DFT results

| crystal | symmetry | case | method | result |
|---|---|---|---|---|
| SrHOF | P6₃mc | - | mBEEF | electron effective mass 0.54 m0 |
| SnPb₄S₃Se₂ | I4/mmm | [110] axis strained uniaxially by -2% | r2SCAN | E(ε) − E(0) 5.035 meV/atom; uniaxial normal stress (compression negative) -2.999 GPa |
| Co-Ag compound Co₄Ag | R3̄m | - | EAM (force field) | K_0 157 GPa |
| nickel trialuminide (NiAl₃) | Pmmm | -1.6% equibiaxial strain in (001) | vdW-DF | density of electronic states g(E) within roughly 0.2 eV on either side of the Fermi level 0.398 states/eV per atom; average Fermi velocity 7.926 10⁵ m/s |